Calculated properties

Compound	Space group	Case	Method	Remark	Result
monoclinic Mo2Se8SnZr	P2/m, No. 10	external pressure of 4 GPa	r2SCAN+rVV10	-	volume per atom 21.4 Å³/atom
rhombohedral CoIr2Pd3	R32, No. 155	-	hybrid DFT (HSE06)	doubtful: the cell isn't fully relaxed	magnetic moment 0.98 μ_B/atom
tetragonal MnRu3Ti2	P4/mmm, No. 123	cell parameters taken from V2MnRu3	DFT (r2SCAN)	-	mean density of states in a window of roughly ±0.2 eV centred on E_F 0.641 states/eV per atom; spin polarization near the Fermi level 64.22 %; largest local magnetic moment (spin contribution) 3.554 Bohr magnetons
tetragonal F5HfK2NaO	I4mm, No. 107	-	DFT (r2SCAN)	-	directionally averaged hole effective mass (harmonic mean) 3.687 m_e
tetragonal Co2IrPt2	P4/n, No. 85	cell parameters taken from IrCo2Ni2	PBEsol+DMFT	-	largest screened d-shell local moment in the paramagnetic phase 0.437 Bohr magnetons; largest instantaneous d-shell moment m_inst 1.520 Bohr magnetons; ratio of the quasiparticle effective mass to the band mass 1.458
rhombohedral BiCsInNa	R3m, No. 160	-	RPA@r2SCAN	doubtful: it includes the strain energy of another functional's geometry	formation enthalpy -0.32 eV/atom
hexagonal xenon	P63/mmc, No. 194	external pressure of 1.5 GPa	DFT (LDA)	-	directionally averaged hole effective mass (harmonic mean) 0.893 m_e
W2SO5	P4mm	+2.4% shear strain between [001] and [110]	hybrid DFT (HSE06)	-	theoretical bandgap energy 1.65 eV
trigonal O9Pb3Sn2Ta	P-3m1, No. 164	-	MVS	-	mean density of states in a window of roughly ±0.4 eV centred on E_F 0.274 states/eV per atom
orthorhombic GeNb2Pt2Si	Pmc21, No. 26	-	DFT (PBEsol)	-	mean density of states in a window of roughly ±0.4 eV centred on E_F 0.593 states/eV per atom
tetragonal Ag2Br6CsRb	P4/mmm, No. 123	33% unlike-species pairs, P4/mmm ordering	TM	-	mean density of states in a window of roughly ±0.4 eV centred on E_F 0.256 states/eV per atom
tetragonal H4Mg2Pd	I4/mmm, No. 139	-	hybrid DFT (HSE06)	doubtful: it includes the strain energy of another functional's geometry	formation enthalpy -0.26 eV/atom
monoclinic Ni2Se3Te	Pm, No. 6	-	DFT (LDA)	-	mean density of states in a window of roughly ±0.4 eV centred on E_F 0.508 states/eV per atom
tetragonal HgO5Pb4	I4/m, No. 87	-	DFT (PBEsol)	doubtful	directionally averaged hole effective mass (harmonic mean) 0.511 m_e
hexagonal In9Ir2Sr	P6/mmm, No. 191	-	MACE-MPA-0 (machine-learned potential)	-	min. optical phonon freq. at Γ (imag. as negative) 22.86 cm-1
tetragonal Co4GaMn3	I4/mmm, No. 139	-	PBEsol+DMFT	-	largest screened d-shell local moment in the paramagnetic phase 3.287 Bohr magnetons; largest instantaneous d-shell moment m_inst 3.502 Bohr magnetons